{"formula": "amorphous AlF3", "case": "ligand transfer F* + Al(CH3)3 → CH3* + AlF(CH3)2, which hands CH3 to a top Al atom (originally bonded to 5 F), 1.39 nm² cell", "xc": "r2SCAN+rVV10", "remark": "not checked against measurements; one site of one small amorphous model", "lowest bound-state energy found, referenced to the separated reactants [eV]": -2.58, "reaction energy from the strongest-bound state located to the separated products [eV]": 2.36}
{"formula": "ScF3(100) at its fivefold site", "case": "ligand transfer F* + TiCl4 → Cl* + TiFCl3, which hands Cl to a top Sc atom (originally bonded to 5 F), 1.62 nm² cell", "xc": "rev-vdW-DF2//r2SCAN+rVV10", "remark": "not checked against measurements", "lowest bound-state energy found, referenced to the separated reactants [eV]": -1.41, "reaction energy from the strongest-bound state located to the separated products [eV]": 1.34}